rev-vdW-DF2 run on adsorbed SiH3SiHSiH3 on Ni–Si-terminated NiSi(010) (lattice constants ordered b < a < c) (remark: the surface itself rearranges; a bond is so stretched that an adsorbate may be little more than its pieces; some starts fell apart, so it may be short-lived) finished: q_Bader(ads) = 0.17 e, work-function difference between the surface with and without the adsorbate, one adsorbate per 1.16 nm² = -0.17 eV, top harmonic vibrational frequency of the adsorbed species = 2121 1/cm
r2SCAN on r2SCAN+rVV10 geometries run on SiO2(101) (α-cristobalite, single SiOH: 4.9 nm⁻²), Hf atom (in C12H15Hf; bonded to H and 10 C, and to O of the surface) of the adsorbed product of the step O-Hf(MeCp)2(OMe)* → O-HfH(MeCp)2* + H2C=O (earlier: Hf(MeCp)2Me(OMe) binds at O-H and loses Me as CH4), coverage 0.61 per nm² (remark: the product may have lower forms) finished: Bader charge on Hf in the ground state = 2.19 e, net Bader charge of the core-ionized hafnium atom, core-hole charge included = 2.09 e, Bader electron gain ΔN of the adsorbate in response to core ionization (overestimates the transferred charge) = 0.20
optB88-vdW//rev-vdW-DF2 run on Mo(OH)(ad) + H(ad) → Mo(ad) + H2O(ad) on Mo(110) (remark: the same calculation in rev-vdW-DF2 missed its lab check; the saddle is only one stage's, and another may be higher; DFT didn't follow the whole path) finished: barrier height from the separately adsorbed reactants = 1.47 eV
DLPNO-CCSD(T)/CBS//B3LYP-D4 plus ωB97M-V/SMD solvation run on the aqueous cleavage of the Si-O bond of SiF3-OB(OH)2 (a cluster model of borosilicate glass) by water, 3 further explicit waters, in pure water, associative path (remark: this method missed its lab check; in ωB97M-V/SMD it lies below a neighboring minimum, so is no barrier from that side) finished: relative free energy of the second transition structure (H transfer) at 25 °C, with the sum of the isolated reactants set to zero = 18.2 kJ mol⁻¹, TS4 Gibbs energy ΔG referenced to the separate reactants at 25 °C (Si–O bond rupture) = 24.1 kJ mol⁻¹